At the HSE06 on r²SCAN geometries level, an O atom (bonded to 1 In, 1 Ga and 2 Zn; 3.20 Å from the defect) at an O vacancy (charge 0; the missing O was bonded to 2 In, 1 Ga and 1 Zn; nearest metals Ga at 1.4 Å, In at 2.0 Å, Zn at 2.5 Å, In at 2.7 Å and Zn at 3.2 Å) in glassy InGaZnO4 (remark: such values missed their lab check; a learned potential made the glass) shows a ¹⁷O quadrupolar coupling constant C_Q of -3.53 MHz.